Computed values

Task: estimate the RPBE//rev-vdW-DF2 result for the cyclic adsorbate CH(SiH$_{3}$)CHCHCHCH on the Si termination of HfSi(210) (lattice constants a > c > b) (remark: the same calculation in rev-vdW-DF2 missed its lab check).
Answer: binding energy to the surface (negative if bound) -0.60 eV and formation energy relative to SiH$_{4}$(g), CH$_{4}$(g) and H$_{2}$(g) 6.08 eV

Task: estimate the r2SCAN+rVV10 result for interstitial O (O$_{\mathrm{i}}$) in ordered AlSb$_{0.75}$As$_{0.25}$ (space group P$\bar{4}$3m, no. 215) (an ordered alloy).
Answer: closest oxygen–aluminum distance, charge state +1 1.80 Å, closest oxygen–aluminum distance, charge state 0 1.78 Å, closest oxygen–aluminum distance, charge state -1 1.83 Å and closest oxygen–aluminum distance, charge state -2 1.86 Å

Task: estimate the HSE06 on r2SCAN geometries result for an O atom (bonded to 4 Zn; 3.07 Å from the defect) at interstitial H (charge +1; as a hydroxyl; nearest metals Zn at 2.5 Å, Zn at 2.5 Å, Zn at 2.6 Å, In at 2.7 Å and In at 3.2 Å) in amorphous In-Ga-Zn oxide (In:Ga:Zn = 2:1:3) (remark: such values missed their lab check; a learned potential made the glass; includes a lasting rearrangement of the glass).
Answer: ¹⁷O quadrupole coupling constant (C_Q) 2.15 MHz

Task: estimate the r²SCAN result for an In atom (bonded to 5 O; to 4 O without the defect; 3.84 Å from the defect) at an O vacancy (charge +2; the missing O was bonded to 1 In and 3 Zn; nearest metals Zn at 1.6 Å, Zn at 2.2 Å, Zn at 2.2 Å, In at 3.2 Å and In at 3.3 Å) in amorphous In-Zn-O with In:Zn = 1:2 (remark: not checked against measurements; a learned potential made the glass; includes a lasting rearrangement of the glass; without the cell's charged background, about 0.2 eV higher per unit of positive charge; with the core hole its sign may differ).
Answer: In 1s binding energy shift without final-state effects, relative to the In average in the defect-free film 0.20 eV and In 1s BE shift (initial state only, same atom, defective minus pristine) 0.05 eV

Task: estimate the r²SCAN result for a Zn atom (bonded to 5 O; 3.92 Å from the defect) at an O vacancy (charge +2; the missing O was bonded to 4 Zn; nearest metals Zn at 2.1 Å, Zn at 2.4 Å, Zn at 2.6 Å, Zn at 3.0 Å and Ga at 3.2 Å) in amorphous Ga-Zn-O with Ga:Zn = 1:5 (remark: such values missed their lab check; a learned potential made the glass; includes a lasting rearrangement of the glass).
Answer: C_Q (e²qQ/h) of ⁶⁷Zn -15.0 MHz and η (EFG) 0.88

Task: estimate the r2SCAN+rVV10 result for the etch step (*Ge)GeF3 + HCl(g) → *GeH + GeClF3(g) (HCl breaking the last Ge-Ge back bond; once the site has reacted with 2 F2) on (100) germanium with a 2×1 dimer reconstruction and every dimer atom singly F-terminated (1.28 nm² cell) (remark: its k-points omit Γ, so the gap may be too wide).
Answer: highest occupied level of the slab relative to the vacuum level before reaction -7.50 eV and vacuum-referenced lowest unoccupied eigenvalue of the slab prior to the step -6.06 eV

Q: What does PBEsol with a finer k-mesh on r2SCAN+rVV10 geometries give for a shorted Hf$_{0.5}$Zr$_{0.5}$O$_{2}$-based FeCAP (Pca21 phase, (001) orientation) with CoSi$_{2}$(001) electrodes terminated by silicon (8 cation planes thick, ordered alloy, fluorite-type CoSi2 strained to fit the film, abrupt single-domain model, polarization counted from cubic fluorite, with 1 O added for each outermost cation at its top interface, at the top electrode) (remark: the same calculation in r2SCAN+rVV10 missed its lab check; the electrode is strained by up to 5.1%; an electrode reconstructed; includes any change in the interface's bonding)?
A: The ΔΦ$_{B}$ for electrons (P away from electrode − P toward electrode) is 0.31 eV.

Task: estimate the HSE06 on r2SCAN geometries result for an O atom (bonded to 3 Ga; 3.82 Å from the defect) at interstitial H (charge -1; as H on metal; nearest metals Ga at 1.7 Å, Ga at 1.8 Å, Ga at 2.8 Å, Ga at 3.0 Å and Ga at 3.6 Å) in amorphous Ga-Zn-O with Ga:Zn = 5:1 (remark: such values missed their lab check; a learned potential made the glass; usually not the lowest form at this charge; includes a lasting rearrangement of the glass).
Answer: ¹⁷O quadrupole coupling constant (C_Q) 5.22 MHz

Q: What does RPBE//rev-vdW-DF2 give for CHCHCHCHC/Pt(111) (remark: the same calculation in rev-vdW-DF2 missed its lab check)?
A: The ΔE$_{f}$ [CH$_{4}$(g)/H$_{2}$(g) reference] is 6.66 eV.

Task: estimate the r2SCAN+rVV10 result for a surface O atom (bonded to 3 Al, and to Ti of the adsorbate; 0.1 Å below the adsorbate-free surface's top heavy atom; one of 3 alike) beside intact adsorbed Ti(OMe)4 on bare (0001) surface of α-Al$_{2}$O$_{3}$ (coverage 0.73 per nm²).
Answer: shortest O–Al bond 1.78 Å, max. O-Al bond distance 1.97 Å and length of the O-Ti bond to the adsorbed species 2.21 Å

Q: What does r²SCAN give for N-on-O substitutional defect near the amorphous Al$_{2}$O$_{3}$/amorphous InGaZnO$_{4}$ heterointerface (5.2 Å into the amorphous Al2O3 from interface 2, at a site bonded to 3 Al, Fermi level at the VBM of amorphous InGaZnO4, against N2 molecules and O2 molecules) (remark: one site in one model; includes a wider rearrangement of the stack; not converged with the cell's size; an unsure charge correction; not checked against measurements)?
A: The formation energy, charge state +5 is -0.24 eV and the formation energy, charge state +3 is 2.37 eV.

Task: estimate the BEEF-vdW + harmonic transition-state theory on rescaled rev-vdW-DF2 geometries and vibrations result for N in-diffusion at Ru(10$\bar{1}$5) (stepped surface) (the most weakly bound atom of an adsorbed layer of 9.9 N atoms/nm² (10 per cell), with the others left on the surface, from its most stable site up to 2.15 Å deep to that 2.15 to 4.3 Å deep) (remark: not checked against measurements).
Answer: log₁₀(k/s⁻¹) at 200 °C -6.9, log₁₀(k/s⁻¹) at 300 °C -3.4 and log₁₀(k/s⁻¹) at 400 °C -1.0

Q: What does ωB97M-V/C-PCM//B3LYP-D4 give for H$_{3}$O⁺-promoted hydrolysis in water of the Ti-O bond in Ti(OH)$_{3}$-OSi(OH)$_{3}$, a cluster model of titanium silicate (3 further explicit waters, etchant at 1 mol/L, hydrolysis) (remark: this method missed its lab check; includes the metal's uptake of water; the metal may hold too few waters; forms with a further bridge, which can be much lower, were left out)?
A: The G(reactant complex) − G(separated reactants) at 25 °C is -14.2 kJ mol⁻¹, the Gibbs free energy of activation for Ti–O bond cleavage at 25 °C relative to the separated reactants is 30.4 kJ mol⁻¹ and the G$_{rel}$ of the product complex (25 °C, reference: infinitely separated reactants) is 11.6 kJ mol⁻¹.

Task: estimate the HSE06 ΔSCF on r2SCAN geometries result for an O atom (neighbours Ga at 1.81 Å (which has 4 O), Ga at 1.86 Å (4 O), In at 2.25 Å (4 O); 2.67 Å from the defect) at an O vacancy holding one H (charge -1; as H on metal; the missing O was bonded to 1 In, 1 Ga and 1 Zn; nearest metals Zn at 1.7 Å, Ga at 1.9 Å, In at 2.6 Å, Ga at 3.0 Å and Ga at 3.4 Å) in amorphous 1:2:1 indium-gallium-zinc oxide (remark: not checked against measurements; a learned potential made the glass; it may ionize in a larger cell; metals trap two of the electrons, and in HSE06 such forms are almost never as stable as charge +1; without the cell's charged background, about 0.2 eV higher per unit of positive charge).
Answer: XPS chemical shift ΔE$_{b}$ of the O 1s level relative to its mean in the defect-free film -0.14 eV

Task: estimate the r2SCAN+rVV10 result for a single Ta adatom on graphene under 3% of biaxial tension (remark: this method missed its lab check on barriers).
Answer: minimum activation energy for surface diffusion by hopping 0.686 eV

Q: What does RPBE ΔSCF on r2SCAN+rVV10 geometries give for an O atom (bonded to C, and to Si of the surface) of intact adsorbed Co2(CO)8 on adsorbate-free (111) surface of CoSi$_{2}$ with Si/Co/Si as its top three atomic layers (coverage 0.91 per nm²) (remark: not checked against measurements; at best metastable, as a reacted form is lower)?
A: The ΔE$_{B}$(O 1s) + Φ(adsorbate-free surface), relative to the average over 6 O bonded to C in gaseous Co$_{2}$(CO)$_{8}$ is -3.11 eV.